Mg<sub>3</sub>CuAl<sub>3</sub>Si<sub>2</sub> [P-62m]; r2SCAN; volume per atom: 16.8 Å^3/atom
Cs<sub>4</sub>Pb<sub>3</sub>F<sub>10</sub> [Pc]; r2SCAN; maximum thickness-shear electromechanical coupling coefficient k²: 25.0 %; max. clamped-film piezoelectric constant e31,f: 0.63 C/m²; max. harvester FoM e<sub>31</sub>,f²/ε: 3.2 GPa
KZr<sub>2</sub>CO<sub>2</sub> [P-3m1], wavelength: 633, thickness: 10; r2SCAN; b*: -21; chroma C*: 22; solar-weighted absorptance of a planar surface: 54 %; luminous transmittance in daylight (10 nm film): 66 %; photon-energy span of the hyperbolic band: 1.45 eV; reflectance contrast between polarisations at 633 nm: 31 points
InCl [Fm-3m]; r2SCAN; electron density-of-states effective mass: 0.80 m_0; lightest-direction m<sub>e</sub>* (r2SCAN): 0.31 m_0; largest principal value of the conduction-band effective mass tensor: 0.31 m_0; energy of the next band above the CBM at the same k-point, relative to the CBM: 2.43 eV; density of states effective mass of holes m<sub>dh</sub>: 0.89 m_0; effective hole mass m<sub>h</sub>* along the direction of smallest mass: 0.36 m_0
LaYSn6 [Fm-3m]; r2SCAN; Allen-Dynes logarithmic average frequency ω<sub>ln</sub> calculated with the r2SCAN functional: 7.9 meV; London penetration depth λ<sub>L</sub> in the clean limit: 41 nm; intrinsic coherence length ξ<sub>0</sub> from r²SCAN: 92 nm; superconducting gap variation over the Fermi surface (r2SCAN): 19 %; electron–phonon coupling constant times mean square phonon energy in r2SCAN: 93 meV²
CdZnOF<sub>2</sub> [Cc]; rev-vdW-DF2; magnetic moment per atom: 0.00 μB per atom
CaMgBiSb [P4/nmm]; r²SCAN+rVV10; ρ<sub>calc</sub>: 5.73 g/cm3; decomposition energy (negative if stable): 57 meV/atom; E<sub>coh</sub> per atom: 3.08 eV per atom; density of states at the Fermi energy: 0.21 per eV per atom
Nb2Se3S3 [Pm]; rev-vdW-DF2; volume per atom: 19.8 Å^3/atom
CaIn<sub>2</sub>Pb [P4/mmm]; r2SCAN; ρ<sub>calc</sub>: 7.31 g/cm3; decomposition energy (negative if stable): 44 meV/atom; E<sub>coh</sub> per atom: 2.83 eV per atom; density of states at the Fermi energy: 0.46 per eV per atom
LiIr<sub>2</sub>Ga [Fm-3m]; PBEsol; magnetic moment per atom: 0.00 μB per atom
Sr<sub>2</sub>HfZrO<sub>6</sub> [P2<sub>1</sub>/c]; HSE06; computed minimum direct band gap: 5.54 eV; ρ<sub>calc</sub>: 6.55 g/cm3
layered perovskite K<sub>2</sub>MgF<sub>4</sub>; optB86b-vdW; magnetic moment per atom: 0.00 μB per atom